Relaxed structures from a DFT study of Be on In's site in InAl7N8 (Cm)

They can include metastable forms and reference structures, such as a clean host or a free molecule. Learned potentials proposed many of the starting structures, and made any amorphous part.

A periodic cell (Al28BeIn3N32, charge +1), relaxed in r2SCAN with forces of up to 0.34 eV/Å left:
64
Lattice="-5.0701 6.3149 5.4776 5.0701 6.3149 -5.4776 -5.1002 6.3149 -5.4806" pbc="T T T"
Be -0.226 12.63 -10.706
Al -0.049 11.102 -8.223
N -0.719 9.549 -7.415
Al -2.595 9.534 -7.323
Al -2.532 12.63 -7.308
Al -2.595 15.725 -7.323
N -0.607 12.63 -7.228
N 2.093 9.437 -5.493
N -3.18 9.515 -5.478
In -5.077 12.63 -5.489
N -2.96 12.63 -5.462
N -3.18 15.746 -5.478
Al -0.127 6.316 -5.377
N 1.811 6.315 -5.432
In -0.03 9.504 -5.427
Al -0.017 12.631 -5.371
Al -2.708 7.927 -4.587
N -5.709 7.808 -4.535
N -0.812 7.78 -4.495
Al 2.564 7.859 -4.548
N -5.743 10.894 -4.515
Al -2.535 11.074 -4.491
Al -2.535 14.187 -4.491
N -5.743 14.366 -4.515
N -5.71 17.452 -4.535
N -0.637 11.204 -4.294
Al -5.177 10.93 -2.769
Al -5.177 14.33 -2.769
N -3.209 4.724 -2.743
Al -0.062 4.755 -2.743
N 1.872 4.772 -2.749
Al -5.119 7.844 -2.746
N -3.209 7.907 -2.744
Al -0.062 7.875 -2.743
N 1.872 7.859 -2.749
N -3.243 11.028 -2.715
N -3.243 14.232 -2.715
Al 0.178 11.053 -2.578
N -0.731 6.315 -1.962
Al -7.579 12.63 -1.953
N -5.79 9.396 -1.938
Al -2.51 3.148 -1.842
N -0.58 3.139 -1.817
Al -2.619 6.315 -1.85
Al -2.51 9.483 -1.843
N -0.58 9.492 -1.817
N -5.572 12.63 -1.833
Al -3.301 12.63 -1.798
N -8.415 12.63 -0.263
Al -0.034 3.074 0.024
N -3.136 6.315 0.019
N -2.977 9.509 -0.016
Al -0.034 9.556 0.024
In -5.101 9.442 0.05
Al -2.508 4.7 0.894
Al -2.508 7.93 0.894
Al -7.778 11.018 0.891
Al -2.506 11.087 0.929
N -5.882 11.166 0.983
N -5.708 7.742 1.184
N -3.024 4.691 2.705
N -3.024 7.94 2.705
Al -4.891 7.892 2.9
N -4.768 6.315 4.151

A periodic cell (Al28BeIn3N32, charge +3, atomic moments summing to 1.3 μB), relaxed in r2SCAN with forces of up to 0.45 eV/Å left:
64
Lattice="-5.0701 6.3149 5.4776 5.0701 6.3149 -5.4776 -5.1002 6.3149 -5.4806" pbc="T T T"
N -0.778 11.975 -9.798
N -0.779 13.288 -9.798
Al 0.024 11.136 -8.036
N -0.703 9.532 -7.503
Al -2.589 9.481 -7.361
Al -2.589 15.782 -7.361
Al -2.53 12.632 -7.254
N -0.601 12.632 -7.128
N 2.155 9.411 -5.452
N -3.145 9.489 -5.482
In -0.018 9.486 -5.482
In -5.111 12.631 -5.463
N -3.144 15.774 -5.482
N -3 12.631 -5.443
Al -2.631 7.859 -4.565
N -0.74 7.774 -4.524
Al 2.348 7.802 -4.537
N -5.733 10.874 -4.479
Al -2.517 11.074 -4.49
Al -2.517 14.188 -4.49
N -5.733 14.388 -4.479
N -0.644 11.16 -4.402
Al -0.055 4.782 -2.789
Al -0.055 7.85 -2.789
N -3.194 4.729 -2.721
N 1.887 4.778 -2.721
N -3.194 7.905 -2.721
N 1.887 7.856 -2.721
Al -5.072 11.028 -2.728
N -3.155 11.052 -2.698
Al 0.017 11.087 -2.663
Al -5.072 14.234 -2.728
N -3.156 14.21 -2.698
Al -5.046 7.812 -2.559
N -0.711 6.316 -1.96
N -5.774 9.416 -2.025
N -0.58 3.184 -1.854
N -0.58 9.449 -1.854
Al -7.633 12.631 -1.851
N -5.716 12.631 -1.876
Al -2.502 3.14 -1.832
Al -2.584 6.317 -1.816
Al -2.502 9.492 -1.833
Al -2.544 12.631 -1.786
N -0.603 12.631 -1.716
Al 0.132 3.412 -0.179
Al 0.132 9.22 -0.179
N -3.108 6.316 0.042
In -5.088 9.462 -0.004
N -2.915 9.537 0.026
N -8.309 12.631 -0.047
Al -5.197 12.631 -0.046
N -3.285 12.631 -0.018
Al -5.061 6.316 0.145
Al -7.701 11.088 0.913
Al -2.722 11.146 0.941
Al -2.524 4.709 0.961
Al -2.524 7.923 0.961
N -5.81 11.173 0.953
N -5.714 7.787 1.076
N -3.153 4.735 2.752
Al -5.053 7.861 2.814
N -3.152 7.898 2.752
Be -4.823 6.316 5.148

A periodic cell (Al28BeIn3N32, charge +3), relaxed in DD-RSH-CAM with forces of up to 0.53 eV/Å left:
64
Lattice="-5.0701 6.3149 5.4776 5.0701 6.3149 -5.4776 -5.1002 6.3149 -5.4806" pbc="T T T"
Be -0.438 12.63 -10.483
Al -0.065 11.09 -8.215
N -0.748 9.528 -7.451
Al 2.54 9.448 -7.309
Al -2.609 9.525 -7.312
Al -2.548 12.63 -7.304
N -0.625 12.63 -7.259
Al -2.609 15.735 -7.312
N 2.077 9.441 -5.491
N -3.182 9.471 -5.466
In -0.03 9.468 -5.51
N -2.987 12.63 -5.468
N -3.182 15.789 -5.466
Al -0.111 6.315 -5.372
N 1.817 6.315 -5.442
Al -0.027 12.63 -5.426
N -5.764 7.821 -4.52
N -0.764 7.789 -4.482
Al 2.509 7.876 -4.535
Al -2.604 7.993 -4.473
N -5.754 10.888 -4.534
Al -2.563 11.073 -4.521
Al -2.562 14.187 -4.521
N -5.754 14.373 -4.534
N -5.764 17.439 -4.52
N -0.664 11.176 -4.401
Al 0.156 10.822 -2.826
Al -5.151 10.916 -2.809
Al -5.151 14.344 -2.809
N -3.221 4.715 -2.715
Al -0.056 4.785 -2.725
N 1.856 4.759 -2.734
Al -0.056 7.846 -2.726
Al -5.135 7.856 -2.737
N -3.221 7.916 -2.715
N 1.857 7.872 -2.734
N -3.237 11.025 -2.735
N -3.237 14.236 -2.735
N -0.747 6.315 -1.952
N -5.819 9.417 -1.974
Al -7.481 12.63 -2.036
N -5.545 12.63 -1.864
N -0.597 3.141 -1.826
Al -2.628 6.315 -1.836
Al -2.53 9.497 -1.831
N -0.597 9.489 -1.826
Al -3.341 12.63 -1.819
N -9.392 12.63 -0.667
N -8.212 12.631 -0.225
Al -0.041 3.061 0.021
N -3.152 6.315 0.019
In 0.005 6.315 -0.008
In -5.1 9.477 -0.032
N -2.993 9.504 -0.014
Al -0.041 9.57 0.021
Al -2.511 4.706 0.866
Al -2.511 7.924 0.866
Al -2.561 11.069 0.943
Al -7.674 10.952 1.005
N -5.834 11.156 0.996
N -5.734 7.769 1.076
N -3.09 4.726 2.705
N -3.09 7.904 2.705
Al -4.915 8.124 2.651

A periodic cell (Al28BeIn3N32, charge +1, net moment 2 μB), relaxed in HSE06 with forces of up to 0.34 eV/Å left:
64
Lattice="-5.0701 6.3149 5.4776 5.0701 6.3149 -5.4776 -5.1002 6.3149 -5.4806" pbc="T T T"
Al -0.037 11.084 -8.279
N -0.721 9.514 -7.459
Al -2.616 9.484 -7.316
Al -2.523 12.628 -7.31
N -0.598 12.629 -7.293
Al -2.616 15.774 -7.32
N -2.921 6.313 -5.468
Al -0.02 6.315 -5.479
N 1.892 6.312 -5.452
Be 4.634 6.326 -5.456
N -3.157 9.487 -5.455
In -0.005 9.498 -5.5
N 2.1 9.46 -5.459
N -2.994 12.63 -5.477
N -3.158 15.773 -5.46
N -5.676 7.779 -4.611
N -5.678 17.473 -4.608
N -0.702 7.79 -4.488
Al -2.605 7.927 -4.51
Al 2.573 7.863 -4.545
N -5.735 10.896 -4.474
Al -2.577 11.069 -4.51
Al -2.586 14.193 -4.51
N -5.738 14.361 -4.475
N -0.667 11.218 -4.401
Al -5.105 7.854 -2.804
N -3.193 4.713 -2.711
Al -0.008 4.751 -2.725
N 1.913 4.754 -2.739
N -3.191 7.915 -2.711
Al -0.008 7.875 -2.728
N 1.915 7.872 -2.741
Al -5.092 11.022 -2.727
N -3.171 11.048 -2.697
Al -5.096 14.238 -2.726
N -3.175 14.209 -2.697
Al -0.011 11.106 -2.604
N -0.708 6.314 -1.966
N -5.789 9.427 -1.986
Al -7.605 12.629 -1.863
Al -2.505 3.154 -1.822
N -0.583 3.166 -1.819
Al -2.596 6.313 -1.841
Al -2.501 9.473 -1.822
N -0.582 9.46 -1.82
N -5.684 12.629 -1.827
Al -2.547 12.628 -1.788
N -0.646 12.631 -1.679
Al -0.02 3.081 0.022
Al -5.047 6.31 -0.011
N -3.122 6.315 0.027
In -0.008 6.315 0.002
In -5.074 9.448 -0.028
N -2.97 9.482 0.019
Al -0.021 9.549 0.022
Al -2.494 11.081 0.934
Al -2.517 4.719 0.966
Al -2.519 7.908 0.967
Al -7.678 11.014 0.968
N -5.773 11.147 0.993
N -5.742 7.73 1.078
N -3.171 4.75 2.769
N -3.175 7.879 2.769
Al -5.082 7.84 2.876

A periodic cell (Al28BeIn3N32, charge +1, net moment 2 μB), relaxed in DD-RSH-CAM with forces of up to 0.12 eV/Å left:
64
Lattice="-5.0701 6.3149 5.4776 5.0701 6.3149 -5.4776 -5.1002 6.3149 -5.4806" pbc="T T T"
Be -0.379 12.627 -10.534
Al -0.024 11.069 -8.225
N -0.723 9.503 -7.464
Al -2.611 9.487 -7.317
Al -2.516 12.627 -7.307
N -0.592 12.629 -7.284
Al -2.609 15.769 -7.318
N -2.959 6.313 -5.468
N 1.899 6.315 -5.453
Al -5.105 9.413 -5.467
N 2.114 9.45 -5.467
N -3.157 9.483 -5.458
In -0.007 9.485 -5.493
In -5.098 12.629 -5.476
N -2.983 12.629 -5.476
Al -5.103 15.846 -5.466
N -3.157 15.774 -5.46
Al -0.05 6.313 -5.449
Al -0.021 12.629 -5.424
N -5.673 7.798 -4.585
N -5.672 17.458 -4.584
N -0.698 7.784 -4.49
Al -2.581 7.932 -4.509
Al 2.551 7.872 -4.542
N -5.74 10.893 -4.482
Al -2.55 11.065 -4.519
Al -2.549 14.193 -4.518
N -5.741 14.365 -4.485
N -0.662 11.17 -4.429
N -3.188 4.715 -2.712
Al -0.021 4.764 -2.736
N 1.91 4.757 -2.74
Al -5.094 7.875 -2.749
N -3.187 7.915 -2.71
Al -0.021 7.865 -2.737
N 1.91 7.869 -2.739
Al -5.108 11.014 -2.736
N -3.188 11.037 -2.708
Al 0.014 11.026 -2.695
Al -5.11 14.244 -2.739
N -3.189 14.218 -2.707
N -0.71 6.315 -1.959
N -5.792 9.439 -1.985
Al -7.606 12.63 -1.871
N -0.714 12.629 -1.944
Al -2.502 3.154 -1.824
N -0.58 3.169 -1.82
Al -2.598 6.314 -1.827
Al -2.502 9.474 -1.82
N -0.579 9.461 -1.82
N -5.685 12.629 -1.825
Al -2.661 12.626 -1.805
N -3.133 6.314 0.033
In -5.076 9.462 -0.014
N -2.953 9.493 0.014
Al -2.519 4.717 0.946
Al -2.519 7.91 0.947
Al -2.518 11.074 0.936
N -5.731 7.773 1.048
Al -7.65 11.009 0.967
N -5.767 11.159 0.99
N -3.161 4.743 2.763
Al -5.056 7.92 2.782
N -3.162 7.885 2.762
